Computed values

Compound & Case & Theory & Remark & Initial-state In 1s binding-energy shift (relative to its element's mean in the defect-free film) [eV] & Initial-state In 1s binding-energy shift (relative to the same atom without the defect) [eV] \\
\hline
glassy InGaZnO$_{4}$ & In atom (bonded to 6 O; 3.70 Å from the defect) at an O vacancy holding one H (charge -1; as H on metal; the missing O was bonded to 2 In and 2 Zn; nearest metals Zn at 1.8 Å, Zn at 2.0 Å, In at 2.1 Å, In at 2.6 Å and Zn at 3.8 Å) & r²SCAN & not checked against measurements; a learned potential made the glass; it may ionize in a larger cell; metals trap two of the electrons, and in HSE06 such forms are almost never as stable as charge +1; without the cell's charged background, about 0.2 eV higher per unit of positive charge; with the core hole its sign may differ & 0.02 & -0.13 \\
amorphous In-Ga-Zn-O (In:Ga:Zn = 2:1:2) & In atom (bonded to 4 O; to 5 O without the defect; 2.46 Å from the defect) at an O vacancy with one H 2.2 Å away (charge -1; as H on metal; the missing O was bonded to 3 In and 1 Ga; the metals nearest to the vacant site are Ga at 1.6 Å, In at 2.2 Å, In at 2.5 Å, In at 2.5 Å and Ga at 3.4 Å) & r²SCAN & not checked against measurements; a learned potential made the glass; it may ionize in a larger cell; metals trap two of the electrons, and in HSE06 such forms are almost never as stable as charge +1; without the cell's charged background, about 0.2 eV higher per unit of positive charge; with the core hole its sign may differ & 0.42 & 0.34 \\
amorphous In-Ga-Zn-O (In:Ga:Zn = 2:3:1) & In atom (bonded to 5 O; to 6 O without the defect; 2.85 Å from the defect) at interstitial H (charge +1; as a hydroxyl; nearest metals Ga at 2.5 Å, In at 2.7 Å, In at 2.9 Å, Zn at 3.1 Å and Ga at 3.1 Å) & r²SCAN & not checked against measurements; a learned potential made the glass; without the cell's charged background, about 0.2 eV higher per unit of positive charge; with the core hole its sign may differ & 0.32 & 0.19 \\